crystal, symmetry, method, result
rhombohedral Os₃Ti₂P₂, R3m, PET-OMat-S (machine-learned potential), lowest q = 0 optical phonon frequency ν_opt (minus sign if imaginary) 90.56 cm^-1
LuFCl2, C2/c, SevenNet-0 (machine-learned potential), bulk modulus 60 GPa